First-principles data

Compound  Symmetry  Functional  ρ [g/cm3]  ΔE vs. competing phases [meV per atom]  Total density of states (TDOS) at EF [per eV per atom]
stannite CdAg2GeSe4  I-42m  DFT (PBEsol)  5.79  8  0.01